Computed values

Compound; Symmetry; System; Theory; Remark; Result
ruthenium monosilicide; Pm3̄m; Sn_Si; r²SCAN; not checked against measurements; dissolution energy of Sn with elemental bulk Sn and Si as reference states 2.22 eV
clean Si(001)-2×1 apart from a top layer of Ge; -; "reaction Ga(C2H5)2* → GaC2H5* + H* + C2H4(g) (β-hydride elimination; the group's β H atom goes to a surface Ge atom that is three or more bonds from its site) at the two atoms of one dimer (Ge-Ga(C2H5)2 and Ge-H), 2.36 nm² supercell"; RPBE//r²SCAN+rVV10; "not checked against measurements; the surface rearranged as it relaxed"; "E(separated products) − E(initial state) 0.27 eV; reaction energy with the products still adsorbed 0.28 eV; ΔE_des (gaseous product) -0.01 eV"
reaction Mo(CH2CHCH2)Cp(CO)2* + O* → MoCp(CO)2* + CH2CH(CH2)O* on Mo(321); -; -; harmonic transition-state theory on r²SCAN+rVV10//rev-vdW-DF2; "the same calculation in rev-vdW-DF2 missed its lab check on barriers; the path may rise further; the barrier may be far too high, as the path may not begin at the reactant's lowest pose; only an estimate, as no saddle converged"; log10 of the reverse rate coefficient in s⁻¹ per surface site at 300 °C, for unit coverages of the reacting species 0.6
beta-gallium oxide; C2/m; Oᵢ-S_O associate, charge 0, at a 3-fold site of O, Cs symmetry, local vibrational mode: the only one, shared by the defect's O and S; r²SCAN; its lab check passed, but had no case like this; "ω_harm 1039 cm^-1; harmonic frequency with ³⁴S substituted for the defect's ³²S 1032 cm^-1; harmonic wavenumber after ¹⁶O → ¹⁸O isotopic substitution of the defect's oxygen 999 cm^-1"
α-Al2O3; R-3c; C on O's site next to Hf on Al's site, charge 0, C1 symmetry, atom: the defect's C, with 3 Al and 1 Hf as neighbours; r²SCAN; -; "highest single-atom vibrational wavenumber with all other atoms frozen 880 cm^-1; Einstein wavenumber along the intermediate principal axis (all other atoms fixed) 773 cm^-1; Einstein wavenumber along the softest principal axis (all other atoms fixed) 580 cm^-1"
pristine copper (111) surface; -; one impact of a neutral 25 eV F atom, normal impact, aim point at in-plane distances of 0.71 and 1.90 Å from two outermost-layer Cu atoms, sample at 0 K, depths referenced to the topmost host atom, negative outward; r²SCAN molecular dynamics; one trajectory, not a mean; "ΔPE at 0.5 fs -1.97 eV; ΔPE at 4.3 fs -3.18 eV; ΔPE at 8 fs -3.27 eV; ΔPE at 12.1 fs 9.67 eV; ΔPE at 12.8 fs 11.19 eV; ΔPE at 17.7 fs -0.08 eV"
missing O atom with F added, near the boundary of amorphous La₂O₃ on amorphous SiO₂; -; at a depth of 0.5 Å in amorphous La₂O₃ from interface 1; HISS; "one site in one model; a nearby site is lower; a lower state of another sort isn't counted; a lower structure may be missing; not checked against measurements"; energy required to remove the F atom to a free atom, with the Fermi level at the VBM of amorphous La₂O₃ 5.31 eV
nitrogen diffusing along a symmetric Σ3 (111)[11̄0] tilt boundary in FCC iridium; -; -; RPBE; the same calculation in r2SCAN missed its lab check; "interstitial N migration energy along [11̄0] 1.80 eV; interstitial N migration energy along [112̄] 1.80 eV"
a-InGaZnO₄ at a low density of 5.53 g/cm³; -; "O atom (neighbours Ga at 1.82 Å (which has 4 O), In at 2.04 Å (5 O), In at 2.26 Å (4 O); 3.21 Å from the defect) at an O vacancy (charge 0; the missing O was bonded to 2 In and 1 Ga; nearest metals In at 1.9 Å, In at 2.0 Å, Ga at 2.9 Å, Zn at 3.9 Å and Zn at 4.0 Å)"; r²SCAN with half a core hole; "such values missed their lab check; a learned potential made the glass"; "O K-edge NEXAFS onset shift referenced to the same atom without the defect -0.26 eV; change in oxygen K-edge X-ray absorption centroid energy from that of the same atom without the defect -0.09 eV"
Ge(100)-(2×1)-H with singly H-terminated dimer atoms; -; reaction Ge-H* + Hf(NEtMe)4 → Ge-NEtMe* + HfH(NEtMe)3 (ligand's swap with surface hydrogen), 1.28 nm² surface cell; r²SCAN+rVV10; -; Ge-N bond length of the newly formed bond in the product 1.86 Å
In-Ga-O in the amorphous phase (In:Ga at. ratio 2:1); -; "O atom (bonded to 1 In and 2 Ga; 3.13 Å from the defect) at an O vacancy (charge 0; the missing O was bonded to 2 In and 1 Ga; nearest metals In at 1.9 Å, In at 2.1 Å, Ga at 2.2 Å, In at 3.6 Å and In at 3.6 Å)"; LAK on r²SCAN geometries; "such values missed their lab check; a learned potential made the glass; it may ionize in a larger cell"; nuclear quadrupole coupling constant C_Q of ¹⁷O 5.72 MHz
the second transition state in the aqueous cleavage of the Si-C bond of Si(OH)3-CH3 (a cluster model of a low-k organosilicate) by acid hydrolysis with H3O⁺; -; "2 further explicit waters, etchant at 1 mol/L, dissociative path; at this point: H transfer"; B3LYP-D4/C-PCM; -; "distance between the central Si and the leaving C 3.040 Å; imag. freq. (abs. value) 358 cm^-1"